Simulation summary

Q: What does SCAN+rVV10 give for the V-Al compound VAl (space group P2$_1$/m, no. 11)?
A: The calculated band gap is 0.0 eV.

Q: What does GLLB-SC give for Be2SrAs2 (space group P-3m1)?
A: The hole mass (harmonic mean over directions) is 0.258 m_e.

Q: What does r²SCAN give for SbSeO (space group I4/mmm, no. 139)?
A: The volume is 19 Å³/atom.

Q: What does PET-MAD-S 1.6 (machine-learned potential) give for tin selenide (Sn$_2$Se$_5$) (space group C2/m, no. 12)?
A: The shear modulus (Hill average) is 7.86 GPa, the Young's modulus (Hill average) is 19.48 GPa, the Poisson's ratio (Hill average) is 0.238, the longitudinal speed of sound in a polycrystal is 2.151 km/s, the transverse speed of sound in a polycrystal is 1.261 km/s and the elastic Debye temperature is 133.5 K.

Task: estimate the rSCAN result for Sr2Ca (space group I4/mmm).
Answer: mean Fermi velocity 3.218 10⁵ m/s

Task: estimate the r2SCAN+rVV10 result for ZnSiSe$_3$ (space group R$\bar{3}$, no. 148) (remark: doubtful: it includes the strain energy of another functional's geometry).
Answer: formation energy -0.4 eV/atom

Task: estimate the HSE result for ordered Cd$_{0.75}$Zn$_{0.25}$O (space group P$\bar{4}$3m, no. 215) (biaxial ε$_∥$ = -0.5%, (110) plane).
Answer: lowest optical phonon at the zone centre (negative if imaginary) 82.57 cm⁻¹

Task: estimate the PBEsol+DMFT result for the Ti-W-In compound Ti$_2$WIn (space group P4/mmm, no. 123) (under uniaxial strain of +2% in the [110] direction).
Answer: largest lasting moment of a d shell in the paramagnet 0.084 μB, largest instantaneous moment of a d shell 1.613 μB and mass enhancement of the quasiparticles 1.115